Computed values

- CH3C(C)CHCCH3 adsorbate on Ru(0001): RPBE//rev-vdW-DF2 (remark: the same calculation in rev-vdW-DF2 missed its lab check) formation energy (against CH4(g) and H2(g)) 6.29 eV